compound & system & theory & remark & result \\
\hline
oxygen vacancy with incorporated sulfur near the interface between amorphous SiO$_{2}$ and the amorphous InGaZnO$_{4}$ beneath it & 0.3 Å deep in a-SiO$_{2}$, measured from interface 1 & HSE & one site in one model & net spin moment (charge state +1) 1 μB; length of the S atom's shortest bond, to Si (charge state +1) 2.181 Å; intrinsic atomic orbital (IAO) charge of the S atom (charge state +1) -0.27 e; largest Hirshfeld spin of one atom, on S (charge state +1) 0.41 μB \\
one Ne atom on free-standing graphene with a four-atom hole (one C and its three neighbours) & at the penetration transition state & HSE06-D3(BJ) on r2SCAN+rVV10 geometries & the spin state depends on the k-mesh & net spin moment 2 μB \\
V_N + O near the Si$_{3}$N$_{4}$/Si(001) interface & 0.3 Å deep in a-Si$_{3}$N$_{4}$, measured from interface 1 & HSE & one site in one model; the defect moves or rebonds away from this site; its depth differs with its charge & net spin moment (charge state +1) 0.00 μB; length of the O atom's shortest bond, to Si (charge state +1) 1.648 Å; intrinsic atomic orbital (IAO) charge of the O atom (charge state +1) -0.90 e \\
interstitial O near the interface of HfO$_{2}$/SiO$_{2}$ on Si(001) & 0.8 Å into the Si from interface 1, the upper (001) face of Si against SiO$_{2}$, bonded to 2 Si at charge 0, bonded to 2 Si at charge -2 & HSE & one site in one model; the defect moves or rebonds away from this site & net spin moment (charge state 0) 0.00 μB; length of the O atom's shortest bond, to Si (charge state 0) 1.619 Å; intrinsic atomic orbital (IAO) charge of the O atom (charge state 0) -0.92 e \\
Si4O5N2 on Si(001) & Si dangling bond (backed by three Si, a centre of the Pb family) with added NH2 near the interface, 0.9 Å into the Si from interface 1 & HSE & one site in one model & net spin moment (charge state 0) 0.00 μB \\
O interstitial close to the Ge(001)/Al$_{2}$O$_{3}$ interface & 0.5 Å into the Ge from interface 2, the lower (001) face of Ge against Al2O3, bonded to 3 Ge at charge 0, bonded to 1 Al + 2 Ge at charge -2 & HSE & one site in one model; the defect moves or rebonds away from this site; its depth differs with its charge & net spin moment (charge state -2) 0.00 μB; length of the O atom's shortest bond, to Ge (charge state -2) 1.772 Å; intrinsic atomic orbital (IAO) charge of the O atom (charge state -2) -0.79 e \\
Si dangling bond (backed by two O and one Si) with Al in place of the Si near the interface of SiO2 on Si(001) (model 2) & 0.9 Å deep in a-SiO$_{2}$, measured from interface 1 & HSE & one site in one model & net spin moment (charge state 0) 0.00 μB; length of the Al atom's shortest bond, to O (charge state 0) 1.720 Å; intrinsic atomic orbital (IAO) charge of the Al atom (charge state 0) 1.12 e \\
Ge dangling bond (backed by two Si and one Ge) with N in place of the Ge near the interface of SiO2 on relaxed Si0.5Ge0.5(001) & depth in Si$_{0.5}$Ge$_{0.5}$ = 0.5 Å, relative to interface 2 & HSE & one site in one model & net spin moment (charge state -1) 1 μB; length of the N atom's shortest bond, to Si (charge state -1) 1.654 Å; intrinsic atomic orbital (IAO) charge of the N atom (charge state -1) -1.10 e; largest Hirshfeld spin of one atom, on Ge (charge state -1) 0.42 μB \\
defect-free freestanding 1H-MoS$_{2}$ monolayer with one H atom on it & at the penetration transition state & HSE06-D3(BJ) on r2SCAN+rVV10 geometries & - & net spin moment 1 μB; calculated gap between the filled and empty levels at Γ (in a periodic sheet of 81 atoms) 0.66 eV \\
N_O defect near the interface between amorphous Al$_{2}$O$_{3}$ and the amorphous InGa$_{3}$Zn$_{2}$O$_{8}$ beneath it & interface 1, depth 6.3 Å into a-InGa$_{3}$Zn$_{2}$O$_{8}$, CN(Ga) = 1, CN(In) = 2, CN(Zn) = 1 & HSE & one site in one model & net spin moment (charge state +4) 1 μB; length of the N atom's shortest bond, to O (charge state +4) 1.301 Å; intrinsic atomic orbital (IAO) charge of the N atom (charge state +4) 0.13 e; largest Hirshfeld spin of one atom, on N (charge state +4) 0.52 μB \\
S-on-O substitution near the interface between an amorphous HfO$_{2}$ overlayer and a WS$_{2}$ monolayer & 3-coordinated site (all Hf) in amorphous HfO$_{2}$, 6.0 Å away from interface 1 & HSE06+D3(BJ) & one site in one model & net spin moment (charge state +1) 1 μB; length of the S atom's shortest bond, to Hf (charge state +1) 2.497 Å; intrinsic atomic orbital (IAO) charge of the S atom (charge state +1) -0.12 e; largest Hirshfeld spin of one atom, on S (charge state +1) 0.60 μB \\
V_Ga near the Al$_{2}$SiO$_{5}$/(0001)-oriented GaN interface & 0.8-Å depth in GaN relative to interface 1, (0001) (Ga-polar) GaN face adjoining Al$_{2}$SiO$_{5}$, bonded to 3 N plus 1 O atoms & HSE & one site in one model & net spin moment (charge state -2) 1 μB; shortest distance across the vacancy, O-N (charge state -2) 3.19 Å; largest Hirshfeld spin of one atom, on N (charge state -2) 0.76 μB \\
As-for-Ga substitution near the interface of Al$_{2}$O$_{3}$ with As-terminated GaAs(001) & in GaAs, 8.1 Å off interface 2, lower face (001) of GaAs terminated by As against Al$_{2}$O$_{3}$, bonded to 4 As & HSE & one site in one model & net spin moment (charge state +1) 1 μB; length of the As atom's shortest bond, to As (charge state +1) 2.510 Å; intrinsic atomic orbital (IAO) charge of the As atom (charge state +1) 0.22 e; largest Hirshfeld spin of one atom, on As (charge state +1) 0.20 μB \\
Se replacing a dangling-bond N atom whose back-bonds go to two Ga and one Al, near an interface of Si$_{3}$N$_{4}$ on polar Al$_{0.25}$Ga$_{0.75}$N & depth 1.1 Å in the Al$_{0.25}$Ga$_{0.75}$N, N-polar (000-1) face against Si$_{3}$N$_{4}$, interface 2 & HSE & one site in one model & net spin moment (charge state 0) 0.00 μB; length of the Se atom's shortest bond, to Ga (charge state 0) 2.349 Å; intrinsic atomic orbital (IAO) charge of the Se atom (charge state 0) -0.10 e \\
vacant O site near the interface of orthorhombic-phase HfO$_{2}$(100) on amorphous SiO$_{2}$ & orthorhombic HfO$_{2}$, 4.5 Å from interface 2, Hf CN = 3 & HSE & one site in one model & net spin moment (charge state -2) 0.00 μB; shortest distance across the vacancy, Hf-Hf (charge state -2) 3.29 Å \\
F on N's site with added H near the interface of Si3N4 on the polar faces of GaN & depth 1.2 Å in the GaN, Ga-polar (0001) face against Si$_{3}$N$_{4}$, interface 1 & HSE & one site in one model; its depth differs with its charge & net spin moment (charge state +3) 0.00 μB \\
interstitial hydrogen near the interface of SiO$_{2}$ with Si$_{0.75}$Ge$_{0.25}$(110) pseudomorphically strained to Si & 0.3 Å into the Si$_{0.75}$Ge$_{0.25}$ from interface 1, 2 Si neighbours at charge +1, 1 Si at charge -1 & HSE & one site in one model & net spin moment (charge state +1) 0.00 μB; length of the H atom's shortest bond, to Si (charge state +1) 1.619 Å; intrinsic atomic orbital (IAO) charge of the H atom (charge state +1) -0.17 e \\
V_O with NH added, near the amorphous HfO$_{2}$/amorphous In$_{2}$O$_{3}$ interface & 1.0 Å deep in a-HfO$_{2}$, measured from interface 1 & HSE & one site in one model; the passivant doesn't stay bonded at the defect; the defect moves or rebonds away from this site; its depth differs with its charge & net spin moment (charge state +5) 1 μB; largest Hirshfeld spin of one atom, on N (charge state +5) 0.54 μB \\
As vacancy near the interface of pseudomorphic Al$_{0.25}$Ga$_{0.75}$As on GaAs(001) & Al$_{0.25}$Ga$_{0.75}$As side of interface 1, d = 2.1 Å, NN = 1 Al + 3 Ga & HSE & one site in one model & net spin moment (charge state +2) 1 μB; shortest distance across the vacancy, Al-Ga (charge state +2) 4.26 Å; largest Hirshfeld spin of one atom, on Al (charge state +2) 0.30 μB \\
V_Si near the nitrided SiO$_{2}$/4H-SiC interface on the polar faces & 5.8 Å into the 4H-SiC from interface 1, the Si face, (0001), of 4H-SiC against nitrided SiO2, at a site bonded to 4 C & HSE & one site in one model & net spin moment (charge state -3) 1 μB; shortest distance across the vacancy, C-C (charge state -3) 3.17 Å; largest Hirshfeld spin of one atom, on C (charge state -3) 0.53 μB \\
O vacancy with added H and F near the interface of Al2O3 on GaN(0001) & 0.8 Å deep in a-Al$_{2}$O$_{3}$ on Ga-face GaN (0001), interface 1 & HSE & one site in one model & net spin moment (charge state +1) 1 μB; largest Hirshfeld spin of one atom, on Ga (charge state +1) 0.41 μB \\
Ag_Pd point defect in a free-standing Cairo-pentagonal PdS$_{2}$ monolayer & - & HSE & such sites, shapes and spins missed their lab check & net spin moment (charge -1) 0.0 μB; distance from the Ag atom to its nearest neighbour, S (charge -1) 2.51 Å; Bader charge of the Ag atom (charge -1) 0.45 e \\
vacant O site near the interface of orthorhombic-phase Hf$_{0.5}$Zr$_{0.5}$O$_{2}$(100) on amorphous Al$_{2}$O$_{3}$ & 0.1 Å into the orthorhombic Hf0.5Zr0.5O2 from interface 2, at a site bonded to 1 Al + 1 Hf + 1 Zr & HSE & one site in one model & net spin moment (charge state 0) 0.00 μB; shortest distance across the vacancy, Al-Hf (charge state 0) 3.08 Å \\
single Cl atom on free-standing single-layer 1H-WSe$_{2}$ with a monovacancy in the upper Se plane & at the penetration transition state & r2SCAN+rVV10 & bonds of the sheet break open & net spin moment 1 μB \\